Crystal  Symmetry  Case  Method  Ionization potential [eV]
Cu2HgO4  I41/amd  (105) surface, ending in O over HgO (out of HgO3), 2 Cu (out of 3 Cu) and HgO3, from the bulk band edges  r²SCAN  6.46